Relaxed structures from a DFT study of the gas-phase oxidative addition Ir(CH2CHCH2)(CO)3 + CH3CH2I → Ir(CH2CHCH2)(C2H5)I(CO)3

They can include metastable forms and fragments. Learned potentials proposed many of the starting structures.

A free molecule (8 C, 10 H, 1 I, 1 Ir and 3 O atoms, singlet), relaxed in ωB97X-D3(BJ):
23
pbc="F F F"
Ir 0.807 0.185 0.719
C -1.026 -0.424 1.658
H -1.264 -1.444 1.312
H -0.828 -0.488 2.739
C -2.239 0.476 1.44
H -2.056 1.496 1.815
H -2.521 0.545 0.375
H -3.118 0.085 1.979
C 0.131 0.112 -3.175
H -0.928 0.373 -3.068
H 0.633 0.43 -4.094
C 0.776 -0.576 -2.226
H 1.837 -0.817 -2.387
C 0.185 -1.027 -0.93
H -0.913 -0.988 -0.975
H 0.465 -2.072 -0.729
C 1.503 -1.347 1.673
O 1.86 -2.25 2.253
C 2.552 0.707 -0.072
O 3.561 1.016 -0.483
C -0.114 1.69 -0.107
O -0.644 2.565 -0.586
I 1.342 1.752 2.868
